Computed values

compound; space group; case; functional; remark; work function [eV]
CrFe4; C2/m; (100) surface, 5.7 Å film; PBE; doubtful; 3.66
IMoP; P63mc, No. 186; two-dimensional crystal, 1 layer; r2SCAN+rVV10; doubtful; 3.43
YScInN3; Imm2; (100) surface, 5.0 Å film; r2SCAN; -; 3.86
GaAl6; C2/m; (100) surface, 9.4 Å film; PBEsol; -; 4.07